optB88-vdW//r2SCAN+rVV10 run on methyl-functionalized amorphous SiO2 (model of SiOCH) with 2.8 Si-CH3/nm² and 1.4 OH/nm², dicobalt hexacarbonyl tert-butylacetylene adsorbed on a full inhibitor layer of (dimethylamino)trimethylsilane (bound by SiMe3(NMe2) + H* → SiC3H9* + C2H7N; 0.7 per nm²), slab cell with a surface area of 1.45 nm² (remark: not checked against measurements; one patch of a glass that a learned potential made; the slab may have a lower form) finished: molecular ΔE_ads (negative for binding) = -1.04 eV
transition-state theory on rev-vdW-DF2//r2SCAN+rVV10 run on bare Ru(0001), reaction Ru(EtCp)2 → C14H17Ru* + H* (by C-H scission; Ru(EtCp)2 = bis(ethylcyclopentadienyl)ruthenium) at a full inhibitor layer of butyl(dimethylamino)dimethylsilane (bound by SiMe2(nBu)(NMe2) → SiC8H20N* + ½ H2; 1.9 per nm²), less one molecule per cell,, 1.57 nm² cell, gas at 10 Pa (remark: not checked against measurements; an unconfirmed saddle; the inhibitors move aside, over an unknown barrier; with estimated vibrations) finished: Arrhenius activation energy referenced to the adsorbed state at 250 °C = 0.79 eV, log10 of the surface reaction rate constant relative to the adsorbed state, k in s⁻¹, T = 250 °C = 5.4, log10 of the rate constant of the reverse reaction in s⁻¹ at 250 °C = -11.0, log10 of the reaction probability at 250 °C = -4.1
transition-state theory on optB88-vdW//r2SCAN+rVV10 run on bare W(110) surface, bis(cyclopentadienyl)dimethylhafnium adsorbed on a full inhibitor layer of butanethiol (bound by BuSH → C4H9S* + ½ H2; 6.1 per nm²), 10 Pa gas pressure, 1.48 nm² cell (remark: not checked against measurements; with estimated vibrations) finished: log10 of the equilibrium fractional coverage by the intact molecule at 250 °C, ignoring reactions = -9.1
transition-state theory on optB88-vdW//r2SCAN+rVV10 run on Mo(110), with half a layer of O in threefold hollows (2×1), reaction RuCp2 → C10H9Ru* + H* (by C-H scission, on the surface's metal atoms; RuCp2 = bis(cyclopentadienyl)ruthenium), 1.12 nm² cell, gas at 10 Pa (remark: r2SCAN+rVV10 missed its lab check on sticking probabilities) finished: Arrhenius activation energy referenced to the adsorbed state at 250 °C = 0.71 eV, log10 of the surface reaction rate constant relative to the adsorbed state, k in s⁻¹, T = 250 °C = 5.5, log10 of the rate constant of the reverse reaction in s⁻¹ at 250 °C = 5.8, log10 of the reaction probability at 250 °C = -3.9
rev-vdW-DF2//r2SCAN+rVV10 run on bare Ir(111) surface, reaction Hf(NMe2)4 → Hf(NMe2)3* + NMe2* (Hf(NMe2)4 = tetrakis(dimethylamido)hafnium), slab cell with a surface area of 1.02 nm² (remark: not checked against measurements) finished: energy change of reaction from isolated reactants to adsorbed products = -3.09 eV
transition-state theory on r2SCAN+rVV10 run on (110) face of silicon in which every outermost atom carries one hydrogen atom, reaction Si3H8 → SiH(SiH3)2* + H* (opening one of the surface's Si-Si bonds), 10 Pa gas pressure, 1.25 nm² cell (remark: this method missed its lab check on sticking probabilities; with estimated vibrations) finished: log10 of the frequency factor for reaction of the adsorbed molecule in s⁻¹ at 250 °C = 11.9, log10 of the surface reaction rate constant relative to the adsorbed state, k in s⁻¹, T = 250 °C = -11.4
transition-state theory on HSE06-D3(BJ)//r2SCAN+rVV10 run on amorphous TiO2 substrate (OH density 4.1/nm²) after the Mo(NtBu)2(NMe2)2 precursor chemisorbs on O-H* and loses one amido ligand as dimethylamine to leave O-Mo(NtBu)2(NMe2)*, reaction Mo(NtBu)2(NMe2)* + H2 → MoH(NtBu)2* + HNMe2 (with further changes of bonds), 10 Pa gas pressure, 1.46 nm² cell (remark: not checked against measurements; one patch of a glass that a learned potential made; other bonds change too; the precursor's own reaction is doubtful) finished: Arrhenius activation energy referenced to the adsorbed state at 250 °C = 0.30 eV, log10 of the surface reaction rate constant relative to the adsorbed state, k in s⁻¹, T = 250 °C = 8.3, log10 of the rate constant of the reverse reaction in s⁻¹ at 250 °C = 1.5, Arrhenius desorption energy E_des of the gaseous product, T = 250 °C = 0.92 eV, log10 k_des (k_des in s⁻¹) for the gaseous product at 250 °C = 8.5, log10 of the reaction probability at 250 °C = -5.3
rev-vdW-DF2//r2SCAN+rVV10 run on hydroxylated monoclinic ZrO2(-111), with 4.5 bridging OH per nm², carrying the product of O-H* + MoO2Br2 → O-MoO2Br* + HBr, H2 adsorbed, 1.33 nm² cell (remark: not checked against measurements) finished: molecular ΔE_ads (negative for binding) = -0.15 eV
optB88-vdW//r2SCAN+rVV10 run on bare WC(0001) with W termination, reaction Ru(tmm)(CO)3 → C7H5O3Ru* + H* (by C-H scission; Ru(tmm)(CO)3 = tricarbonyl(trimethylenemethane)ruthenium), slab cell with a surface area of 0.88 nm² (remark: r2SCAN+rVV10 missed its lab check on barriers; the adsorbed molecule has a nearly broken bond) finished: ΔE‡ (from the adsorbed state) = 0.61 eV
rev-vdW-DF2//r2SCAN+rVV10 run on clean TiN(100) surface, reaction [C4H9S]* + TiBr4 → Br* + [C4H9S]TiBr3 at a full inhibitor layer of butanethiol (bound by BuSH → C4H9S* + ½ H2; 5.6 per nm²), less one molecule per cell,, slab cell with a surface area of 1.78 nm² (remark: not checked against measurements; other bonds change too; the reference layer relaxed to a lower form) finished: E(separated products) − E(separated reactants) = 0.94 eV
r2SCAN+rVV10 run on Cl(0.5 ML, fourfold hollow)/Cu(100) in a c(2×2) structure, reaction Ru(tmm)(CO)3 → C7H5O3Ru* + H* (by C-H scission, on the surface's metal atoms; Ru(tmm)(CO)3 = tricarbonyl(trimethylenemethane)ruthenium), slab cell with a surface area of 1.01 nm² finished: C–H separation at the saddle point for the bond that breaks = 1.82 angstrom, lower bound on the imaginary frequency of the transition state = 868 cm-1
r2SCAN+rVV10 run on disordered RuO2 layer on Ru(0001), with 3.8 OH per nm² (a model of ruthenium's native oxide), carrying the product of O-H* + MoOF4 → O-MoOF3* + HF, H2 adsorbed, slab cell with a surface area of 1.57 nm² (remark: one patch of a glass that a learned potential made) finished: adsorption-induced change in cell dipole moment, positive with the positive end outward = 0.02 e Å, work function change upon adsorption = -0.02 eV, ΔZPE for adsorption = 0.05 eV, harmonic entropy change of adsorption, ΔS_ads(250 °C, 1 bar) = -70 J/(mol K)
ωB97M-V//r2SCAN+rVV10 run on native oxide of tungsten, modeled as amorphous WO3 with 4.1 OH per nm², H2 adsorbed on a full inhibitor layer of butylphosphonic acid (bound by BuPO3H2 + OH* → PC4H10O3* + H2O; 1.4 per nm²), slab cell with a surface area of 1.46 nm² (remark: r2SCAN+rVV10 missed its lab check on layers' densities and losses; one patch of a glass that a learned potential made) finished: molecular ΔE_ads (negative for binding) = -0.12 eV
transition-state theory on rev-vdW-DF2//r2SCAN+rVV10 run on wurtzite CoO(0001) with 5.7 bridging OH per nm² (a model of cobalt's native oxide), reaction Ru(tmm)(CO)3 → C7H5O3Ru* + H* (by C-H scission, and then H2O leaves to the gas; Ru(tmm)(CO)3 = tricarbonyl(trimethylenemethane)ruthenium) at a full inhibitor layer of 3-hexyne (bound by hexyne + H* → C6H11*; 2.8 per nm²), 1.40 nm² cell, gas at 10 Pa (remark: not checked against measurements; an unconfirmed saddle; this method nearly closes the oxide's gap; with estimated vibrations) finished: lg(r_net / s⁻¹) per site, competing pathways excluded, T = 150 °C = -34.0, lg(r_net / s⁻¹) per site, competing pathways excluded, T = 250 °C = -26.9, lg(r_net / s⁻¹) per site, competing pathways excluded, T = 350 °C = -22.1
ωB97M-V//r2SCAN+rVV10 run on β-Si3N4(0001) with 6.0 OH and 6.0 NH per nm², carrying the product of O-H* + Mo(MeCp)(CO)2(NO) → O-Mo(CO)2(NO)* + MeCpH, H2 adsorbed, slab cell with a surface area of 1.50 nm² (remark: not checked against measurements; the precursor's own reaction is doubtful; the slab has a lower form) finished: molecular ΔE_ads (negative for binding) = -0.33 eV
r2SCAN+rVV10 run on amorphous Al2O3 with 7.2 F per nm², reaction F* + MoCl5 → Cl* + MoFCl4 at a full inhibitor layer of aniline (bound by aniline → aniline*; 0.9 per nm²), 1.11 nm² cell (remark: not checked against measurements; one patch of a glass that a learned potential made; the slab has a lower form) finished: E(separated products) − E(separated reactants) = 0.10 eV